Computed values

Q: What does r²SCAN+D3(BJ) give for TaPt2Se5Te [Cm]?
A: The DOS within ~0.4 eV of E_F is 0.260 states/eV per atom.

Q: What does PBEsol give for the In_{Zr} defect in beta-ZrSi [Cmcm] (1 in every 12 substituted)?
A: The substitutional energy is 4.0 eV.